Simulation summary

Q: What does DFT-PBEsol give for a neutral vacant platinum site (site 2 of 4) in In2Pt9Mo (space group #123) (24 atoms/cell)?
A: The density of states within about 0.4 eV of the Fermi energy is 0.612 states/eV per atom.